Computed values

amorphous mixed oxide of indium, gallium and zinc in the atomic proportions 5:1:3, O atom (of a hydroxyl; neighbours Ga at 1.90 Å (which has 4 O), Zn at 1.99 Å (4 O); H at 0.966 Å; 0.97 Å from the defect) at interstitial H (charge +1; as a hydroxyl; nearest metals Ga at 2.4 Å, Zn at 2.5 Å, Zn at 2.6 Å, Zn at 3.1 Å and Ga at 3.2 Å), broadened by 1 eV, energy scale aligned to the experimental peak of ZnO / r2SCAN with a full core hole (remark: such values missed their lab check; a learned potential made the glass; includes a lasting rearrangement of the glass) / O K-edge absorption onset at a cross section of 0.25 Mb: 533.63 eV / centroid energy of the O K-edge absorption spectrum between 528 and 548 eV: 539.40 eV / oxygen K-edge absorption peak energy (1st of 3 peaks): 536.3 eV / O K-edge XAS peak position (peak 2 of 3): 539.6 eV / photon energy at the 3rd of 3 O K-edge absorption maxima: 545.8 eV
amorphous mixed oxide of indium, gallium and zinc in the atomic proportions 3:1:2, mean spectrum of 8 random O atoms, non-defective cell, melt-quench realization 2, spectrum broadened by 1 eV, photon energies calibrated using the experimental ZnO peak / r2SCAN with a full core hole (remark: such values missed their lab check; a learned potential made the glass) / O K-edge absorption onset at a cross section of 0.25 Mb: 531.92 eV / centroid energy of the O K-edge absorption spectrum between 528 and 548 eV: 538.45 eV / oxygen K-edge absorption peak energy (1st of 2 peaks): 534.3 eV / O K-edge XAS peak position (peak 2 of 2): 537.0 eV
amorphous mixed oxide of indium, gallium and zinc in the atomic proportions 1:1:4, O atom (neighbours Ga at 1.87 Å (which has 5 O), Zn at 2.00 Å (4 O), Zn at 2.04 Å (5 O), In at 2.32 Å (6 O)), non-defective cell, melt-quench realization 1, spectrum broadened by 1 eV, photon energies calibrated using the experimental ZnO peak / LAK with a full core hole on r2SCAN geometries (remark: such values missed their lab check; a learned potential made the glass) / O K-edge absorption onset at a cross section of 0.25 Mb: 531.96 eV / centroid energy of the O K-edge absorption spectrum between 528 and 548 eV: 538.82 eV / oxygen K-edge absorption peak energy (1st of 4 peaks): 533.9 eV / O K-edge XAS peak position (peak 2 of 4): 536.6 eV / photon energy at the 3rd of 4 O K-edge absorption maxima: 539.9 eV / 4th peak energy in O K-XANES (of 4 peaks): 543.7 eV
amorphous In-Ga-Zn oxide (In:Ga:Zn = 10:1:1), mean spectrum of 8 random O atoms, defect-free, quenched sample 3, 1 eV broadening, energy scale calibrated to ZnO's measured peak / r2SCAN with half a core hole (remark: such values missed their lab check; a learned potential made the glass) / O K-edge absorption onset at a cross section of 0.25 Mb: 531.36 eV / centroid energy of the O K-edge absorption spectrum between 528 and 548 eV: 538.56 eV / oxygen K-edge absorption peak energy (1st of 3 peaks): 533.4 eV / O K-edge XAS peak position (peak 2 of 3): 535.8 eV / photon energy at the 3rd of 3 O K-edge absorption maxima: 538.6 eV